| Compound | Symmetry | System | Theory | Remark | Mean electron mass [electron masses] |
|---|---|---|---|---|---|
| ZnPbO2 | P4mm | uniaxial [100] strain of -3% | GLLB-SC | - | 0.39 |
| HfSnO4 | R-3m | - | vdW-DF | - | 0.37 |
| GeZr3O8 | I4/mmm | - | r2SCAN | doubtful: the gap is so narrow that the bands may be inverted | 0.38 |
| GaAl2BN4 | P3m1 | - | LDA | - | 0.33 |
| In5P4As | I-4m2 | (001) biaxial strain, ε = +0.75% | r2SCAN | - | 0.06 |
| V2MoO8 | - | sheet | PBEsol | - | 0.90 |
| Ca2WMoO8 | C2 | - | optB88-vdW | doubtful | 4.55 |
| ScInAl2N4 | P2/m | - | LAK | doubtful | 0.62 |
| TiSiC2 | P63mc | -3% uniaxial strain along [1-100] | PW91 | - | 0.40 |
| beta-Cu2HgI4 | - | +2.4% strain along [110], no Poisson relaxation | LDA | doubtful: the gap is so narrow that the bands may be inverted | 0.12 |
| CsAgF2 | R-3m | - | LDA | - | 0.42 |
| MgPb3Se2Te2 | P3m1 | - | LDA | doubtful | 0.70 |